Simulation summary

Crystal; Symmetry; Theory; Remark; Formation energy [eV per atom]
Ca2LaFeO6; Fm-3m, #225; hybrid DFT (HSE06); not the ground state; -2.20